{"formula": "Fe3Co3Pt2", "sg": "Pmmm", "xc": "LDA", "remark": "doubtful: it includes the strain energy of another functional's geometry", "ΔEf [eV atom⁻¹]": -0.03}
{"formula": "ScBa2TaO6", "sg": "P4/mmm", "case": "P4/mmm order with 67% unlike pairs", "xc": "LDA", "remark": "doubtful: it includes the strain energy of another functional's geometry", "ΔEf [eV atom⁻¹]": -3.56}
{"formula": "ZrCoH3", "sg": "Cmcm", "xc": "PW91", "remark": "doubtful: it includes the strain energy of another functional's geometry", "ΔEf [eV atom⁻¹]": -0.42}
{"formula": "InSb3Se6", "sg": "R3m, rhombohedral", "xc": "PET-MAD-S 1.6 (machine-learned potential)", "remark": "doubtful: it includes the strain energy of another functional's geometry", "ΔEf [eV atom⁻¹]": -0.36}